First-principles data

Task: estimate the r²SCAN+rVV10 result for C16H30Cl4N4O2U in P-1, triclinic.
Answer: formation enthalpy -0.42 eV atom⁻¹

Task: estimate the DFT-r2SCAN result for Ca6P2NCl3 in C2/m, monoclinic.
Answer: formation enthalpy -1.87 eV atom⁻¹

Task: estimate the r²SCAN+U result for Ra2Fe(HP2O7)(P2O7) in P1.
Answer: formation enthalpy -2.62 eV atom⁻¹

Task: estimate the DFT-r2SCAN result for CmCuZnP2 in P3m1, trigonal.
Answer: formation enthalpy -0.85 eV atom⁻¹